DFT results

Crystal  Space group  System  Method  Remark  E_f [eV]
ZnTiO3  P-1  neutral O vacancy (2-fold site), 30-atom cell, from the pure elements  HSE  doubtful: a label or description may not fit the structure that was computed  4.71
Pt5Cu  P4/mmm  neutral Cu vacancy, 24-atom cell, Pt-rich  GGA-PBEsol  -  1.38
V2TaNbO8  Cmm2  neutral O vacancy (site 1 of 4), 24-atom supercell, elemental reference states  r²SCAN  -  5.84
NbNi2Al  P63/mmc  neutral Ni-on-Nb antisite defect, 32-atom supercell, elemental reference states  r2SCAN+rVV10  -  2.03
Ru3GeSi2  P4/mmm  neutral Ru vacancy (14-fold site), 24-atom supercell, elemental reference states  revTPSS  doubtful: it includes the strain energy of another functional's geometry  2.42
TeSe2  -  neutral Se vacancy in a sheet, 36-atom host supercell, Se-rich regime  HSE  doubtful: it includes the strain energy of another functional's geometry  -0.40
Y3GeTe2  Immm  neutral Y vacancy (site 2 of 2), 30-atom supercell, elemental reference states  r²SCAN  -  2.65
Li2TeI6  -  neutral Li vacancy in a sheet, 63-atom cell, from the pure elements  r²SCAN  doubtful: it includes the strain energy of another functional's geometry  3.73
CuNi2TeO6  R3  neutral Ni-on-Te antisite, 40-atom cell, from the pure elements  r²SCAN  doubtful  1.68
Ni2Si  Pmmn  neutral Ni vacancy (12-fold site), 36-atom cell, Si-rich  SOGGA11  doubtful: it includes the strain energy of another functional's geometry  -0.48
BaSn2Te3  Pmc21  neutral Te self-interstitial, 24-atom supercell, elemental reference states  r²SCAN  -  1.05
Pd12Au3Bi  P4/mmm  neutral Au vacancy (site 2 of 2), 32-atom supercell, elemental reference states  r²SCAN  -  1.59
RuCu3Zn4  P4/mmm  neutral Ru-on-Zn antisite defect, 32-atom supercell, elemental reference states  r2SCAN+SOC  doubtful: it includes the strain energy of another functional's geometry  1.02
WMoRuIr  Pmmm  neutral Ir vacancy, 32-atom supercell, elemental reference states  HSE  doubtful: it includes the strain energy of another functional's geometry  4.15
FrNbOBr4  C2  neutral Fr vacancy, 35-atom cell, from the pure elements  r²SCAN  -  4.74
LaYCN2O2  P3m1  neutral La vacancy, 28-atom supercell, elemental reference states  GGA-PBEsol  -  12.33
SnGe7SeTe7  P1  neutral Se-on-Ge antisite defect (site 7 of 7), 32-atom supercell, elemental reference states  GGA-PBEsol  -  0.97
CaPtAs  P-6m2  neutral Ca vacancy, 24-atom supercell, elemental reference states  rMS-RPBEl  doubtful: it includes the strain energy of another functional's geometry  3.83
Pd5CuSe8  I-4m2  neutral Pd vacancy (4-fold site), 28-atom supercell, elemental reference states  PET-MAD-S 1.6 (machine-learned potential)  -  0.67
Ba2Sc2O5  Ima2  neutral interstitial Cu atom, 36-atom supercell, elemental reference states  GGA-PBEsol  -  3.01
Zr2PtGa3  P63/mmc  neutral interstitial B atom, 36-atom supercell, elemental reference states  HSE  doubtful: it includes the strain energy of another functional's geometry  1.72
In7GaP5As3  P3m1  neutral P vacancy (site 2 of 5), 48-atom supercell, elemental reference states  GGA-PBEsol  doubtful  2.44
Zr2N2O  C2/m  neutral N vacancy (5-fold site), 30-atom supercell, elemental reference states  r²SCAN  -  4.01
MgZn7SSe7  Cm  neutral Se vacancy (site 5 of 5), 32-atom cell, from the pure elements  HSE  doubtful: it includes the strain energy of another functional's geometry  3.75